At the optB88-vdW//rev-vdW-DF2 level, the reaction Ru(Me-amd)2(CO)2* → Ru(Me-amd)2(CO)* + CO* on Ru(10-15) precovered with 10.6 B per nm² (1.69 nm² cell, Me-amd: N,N'-dimethylacetamidinate) (remark: the same calculation in rev-vdW-DF2 missed its lab check on clean surfaces' barriers; the barrier may be far too high, as the path may not begin at the reactant's lowest pose; the saddle has no imaginary mode on a rigid slab; the surface itself rearranges; the search may have missed a lower arrangement of the layer; it binds differently on the clean surface) shows a ΔΔE_TS (covered − clean, each vs. gas phase) of 2.15 eV.